DFT results

Calculations on β-trisilicon tetranitride ((0001) in-plane biaxial strain of +1.6%) with GFN1-xTB (tight binding) yield an energy relative to the unstrained structure of 7.341 meV per atom and a mean in-plane normal stress in the tension-positive convention of 6.365 GPa.
With MACE-MPA-0+D3(BJ) (machine-learned potential), we obtain for Ga2CuInO4 in P-6m2, hexagonal ((10-10) in-plane biaxial strain of -0.8%) an energy relative to the unstrained structure of 1.555 meV per atom and a mean in-plane normal stress in the tension-positive convention of -2.618 GPa.
Calculations on zinc-blende ZnS in F-43m (+4.5% shear strain between [110] and [001]) with DFT-PBE yield an energy relative to the unstrained structure of 5.881 meV per atom and a shear stress τ of 2.076 GPa.
With MACE-MPA-0+D3(BJ) (machine-learned potential), we obtain for ZrS2 (zirconium(IV) sulfide) in P2_1/c, monoclinic ((001) in-plane biaxial strain of -1.2%) an energy relative to the unstrained structure of 2.693 meV per atom and a mean in-plane normal stress in the tension-positive convention of -1.821 GPa.
Calculations on a free-standing 2D crystal of FeScCl6 (biaxially strained in plane by -1%) with MACE-MPA-0 (machine-learned potential) yield an energy relative to the unstrained structure of 0.735 meV per atom and a mean in-plane stress (σ_xx + σ_yy)/2 (negative in compression) of -0.264 N/m.
With vdW-DF-cx, we obtain for MoW2O9 in Cmmm, orthorhombic ((010) in-plane biaxial strain of +2%) an energy relative to the unstrained structure of 17.31 meV per atom and a mean in-plane normal stress in the tension-positive convention of 8.778 GPa.
Calculations on zinc-blende CdS in F-43m (+1.5% uniaxial strain along [001]) with PET-OMAD-S (machine-learned potential) yield an energy relative to the unstrained structure of 0.503 meV per atom and a σ_uniaxial (tensile > 0) of 0.432 GPa.
Calculations on Sn2Cu3Ag3 in Amm2, orthorhombic ((001) in-plane biaxial strain of +0.8%) with PET-OMat-S (machine-learned potential) yield an energy relative to the unstrained structure of 0.525 meV per atom and a mean in-plane normal stress in the tension-positive convention of 0.580 GPa.
With DFT (LDA), we obtain for cubic antiperovskite SnCa3O (strained +2.25% in shear between [001] and [110]) an energy relative to the unstrained structure of 1.900 meV per atom and a shear stress τ of 1.301 GPa.
With SevenNet-l3i5 (machine-learned potential), we obtain for Ni2PdPt in C2/m, monoclinic (uniaxially strained by -1% along [100]) an energy relative to the unstrained structure of 0.933 meV per atom and a σ_uniaxial (tensile > 0) of -2.219 GPa.
With MACE-MPA-0 (machine-learned potential), we obtain for V3B4 in Immm, orthorhombic ((001) in-plane biaxial strain of -1.6%) an energy relative to the unstrained structure of 11.20 meV per atom and a mean in-plane normal stress in the tension-positive convention of -13.50 GPa.
With DFT-PBEsol, we obtain for ordered In0.25Ga0.75As in Amm2, orthorhombic ((001) in-plane biaxial strain of +4.5%) an energy relative to the unstrained structure of 26.31 meV per atom and a mean in-plane normal stress in the tension-positive convention of 3.780 GPa.
With PET-OMAD-S (machine-learned potential), we obtain for a free-standing 2D crystal of GaIn5Se6 (biaxially strained in plane by +2.4%) an energy relative to the unstrained structure of 8.131 meV per atom and a mean in-plane stress (σ_xx + σ_yy)/2 (negative in compression) of 1.518 N/m.
With EAM (force field), we obtain for Al3CuTi2 in Cm, monoclinic ((010) in-plane biaxial strain of -0.75%) an energy relative to the unstrained structure of 0.512 meV per atom and a mean in-plane normal stress in the tension-positive convention of -0.689 GPa.
With DFT (LDA), we obtain for Al2NP in R3m, rhombohedral (under biaxial strain of +3% in the (0001) plane, other dimensions fixed) an energy relative to the unstrained structure of 19.54 meV per atom and a mean in-plane normal stress in the tension-positive convention of 6.824 GPa.
Calculations on a free-standing 2D crystal of Si3C5 (biaxially strained in plane by +1.6%) with GFN1-xTB (tight binding) yield an energy relative to the unstrained structure of 6.778 meV per atom and a mean in-plane stress (σ_xx + σ_yy)/2 (negative in compression) of 3.583 N/m.
Calculations on In4Au in Ccce, orthorhombic ((001) in-plane biaxial strain of +1.5%) with MACE-MPA-0 (machine-learned potential) yield an energy relative to the unstrained structure of 1.589 meV per atom and a mean in-plane normal stress in the tension-positive convention of 0.654 GPa.
With DFT-PBE, we obtain for InAlAsSb in Pmm2 (+1.5% biaxial strain in the (100) plane, other dimensions held) an energy relative to the unstrained structure of 4.318 meV per atom and a mean in-plane normal stress in the tension-positive convention of 1.566 GPa.
Calculations on ordered PbS0.2Te0.8 in I4/mmm, tetragonal ((001) in-plane biaxial strain of -1%) with GFN1-xTB (tight binding) yield an energy relative to the unstrained structure of 4.582 meV per atom and a mean in-plane normal stress in the tension-positive convention of -2.613 GPa.
Calculations on Ta5N6 in P63/mcm (+0.5% uniaxial strain along [11-20]) with PET-OMAD-S (machine-learned potential) yield an energy relative to the unstrained structure of 0.333 meV per atom and a σ_uniaxial (tensile > 0) of 1.978 GPa.
With revPBE+D3(BJ), we obtain for a free-standing 2D crystal of GaS (gallium monosulfide) (in-plane uniaxial ε = +0.8%, ⊥ shortest lattice translation) an energy relative to the unstrained structure of 0.411 meV per atom and an in-plane uniaxial stress (+ tensile, − compressive) of 0.644 N/m.
With MACE-MPA-0 (machine-learned potential), we obtain for SnSiO4 in C2 (-3% biaxial strain in the (001) plane, other dimensions held) an energy relative to the unstrained structure of 5.833 meV per atom and a mean in-plane normal stress in the tension-positive convention of -1.694 GPa.
With DFT-PBEsol, we obtain for Cs2SiF6 (caesium hexafluorosilicate) in Fm-3m, cubic (+2% strain along [111], no Poisson relaxation) an energy relative to the unstrained structure of 0.661 meV per atom and a σ_uniaxial (tensile > 0) of 0.517 GPa.
Calculations on ordered AlP0.5As0.5 in P-4m2, tetragonal (strained +1.5% in shear between [100] and [001]) with PET-OMAD-S (machine-learned potential) yield an energy relative to the unstrained structure of 0.808 meV per atom and a shear stress τ of 0.777 GPa.